gaseous V(SiH3)3 (name: tris(silyl)vanadium) was studied in binary-encounter-Bethe (BEB) theory on G0W0 levels//ωB97X-D3(BJ) (remark: not checked against measurements), where its k$_{iz}$ (Maxwellian, T$_e$ = 2 eV) equals 1.4e-15 m³/s, its k$_{iz}$ (Maxwellian, T$_e$ = 3 eV) equals 8.4e-15 m³/s, its k$_{iz}$ (Maxwellian, T$_e$ = 5 eV) equals 4.2e-14 m³/s and its k$_{iz}$ (Maxwellian, T$_e$ = 10 eV) equals 1.8e-13 m³/s.
gaseous InF2Br (name: bromodifluoroindium) was studied in binary-encounter-Bethe (BEB) theory on G0W0 levels//ωB97X-D3(BJ) (remark: not checked against measurements), where its k$_{iz}$ (Maxwellian, T$_e$ = 2 eV) equals 1.2e-16 m³/s, its k$_{iz}$ (Maxwellian, T$_e$ = 3 eV) equals 1.3e-15 m³/s, its k$_{iz}$ (Maxwellian, T$_e$ = 5 eV) equals 9.9e-15 m³/s and its k$_{iz}$ (Maxwellian, T$_e$ = 10 eV) equals 5.8e-14 m³/s.
gaseous TiCp(NMe2)3 (name: (cyclopentadienyl)tris(dimethylamido)titanium) was studied in binary-encounter-Bethe (BEB) theory on G0W0 levels//ωB97X-D3(BJ) (remark: not checked against measurements), where its k$_{iz}$ (Maxwellian, T$_e$ = 2 eV) equals 2.1e-15 m³/s, its k$_{iz}$ (Maxwellian, T$_e$ = 3 eV) equals 1.3e-14 m³/s, its k$_{iz}$ (Maxwellian, T$_e$ = 5 eV) equals 7e-14 m³/s and its k$_{iz}$ (Maxwellian, T$_e$ = 10 eV) equals 3.3e-13 m³/s.
gaseous IrCl(PF3)2 (name: chlorobis(trifluorophosphine)iridium) was studied in binary-encounter-Bethe (BEB) theory on G0W0 levels//ωB97X-D3(BJ) (remark: not checked against measurements), where its k$_{iz}$ (Maxwellian, T$_e$ = 2 eV) equals 4.6e-16 m³/s, its k$_{iz}$ (Maxwellian, T$_e$ = 3 eV) equals 3.6e-15 m³/s, its k$_{iz}$ (Maxwellian, T$_e$ = 5 eV) equals 2.3e-14 m³/s and its k$_{iz}$ (Maxwellian, T$_e$ = 10 eV) equals 1.3e-13 m³/s.